Computed values

Rb2SnZn2Te4 (C2/m), (010)-oriented surface, 8.9 Å film
functional: vdW-DF3-opt1
E_vac − E_VBM: 4.27 eV